Computed values

crystal; symmetry; case; method; remark; specific surface energy [J m-2]
Ca1 P2 Sr1 Zn1 (0 1 0) surface; Cmc2_1; film thickness 8.0 Å; MACE-MPA-0+D3(BJ) (machine-learned potential); -; 1.0
ScPdNiGa; F-43m; (110) surface, 10.9 Å film; r2SCAN; -; 1.4
Ba1 Ca1 (1 0 0) surface; P4/nmm; film thickness 9.3 Å; HSE06; doubtful: it includes the strain energy of another functional's geometry; 0.4
Co1 Rh1 Se4 Ti1 (0 1 0) surface; Cm; film thickness 3.5 Å; PBEsol; -; 0.5
InSb3Se6; P21/m; (010) surface, 4.1 Å film; r2SCAN; doubtful: it includes the strain energy of another functional's geometry; 0.1
Al1 Sb2 Y6 (10-10) surface; P-62m; film thickness 21.2 Å; HSE06; doubtful: it includes the strain energy of another functional's geometry; 0.9
Cu1 Mg1 Sb1 (10-10) surface; P6_3mc; film thickness 11.2 Å; PBEsol; -; 1.0
Ag1 Sn4 (1 0 1) surface; P4/nbm; film thickness 8.8 Å; SOGGA; doubtful: it includes the strain energy of another functional's geometry; 0.6